At the r²SCAN+rVV10 level, rhombohedral UHSBr [R3m] shows an E_above_hull of 95 meV atom⁻¹, an atomization energy per atom of 4.56 eV atom⁻¹, a crystallographic density D$_x$ of 6.94 g/cm³ and a heat of formation with spin-orbit effects included of -1.345 eV atom⁻¹.